Calculated properties

| Compound | System | Theory | Smallest-magnitude principal value of the ¹³C hyperfine tensor [MHz] | A(¹³C) principal value (second largest in magnitude) [MHz] | Principal ¹³C hyperfine coupling constant of largest magnitude [MHz] | Core contribution to A_iso(¹³C) [MHz] |
|---|---|---|---|---|---|---|
| 4H-SiC | H-vacancy pair (H_i–V_Si), 4H polytype, charge -1, spin 1, on the hexagonal site of Si, about C3v symmetry, nucleus: C with 3 Si at 1.83 Å, with the most spin, mean of 3 alike | hybrid DFT (HSE06) | 35.6 | 36.4 | 106 | -26.6 |